Computed values

strontium platinum arsenide (SrPtAs) (space group No. 194)
functional: r2SCAN
absolute value of the nuclear quadrupole coupling constant of arsenic: 73.0 MHz
As NQR frequency ν_NQR (highest line): 36.5 MHz